Computed values

r2SCAN run on Hf0.25Zr0.75O2, polar orthorhombic Pca21 structure, O sublattice 6.25% vacant with no charge compensation, mechanically free, single Zr24Hf8O60 SQS, monodomain, long axis as 1, polarization as 3, sign of P taken from the fluorite reference (remark: not checked against measurements) finished: elastic stiffness C44 = 84 GPa, elastic stiffness C55 = 85 GPa, elastic stiffness C66 = 122 GPa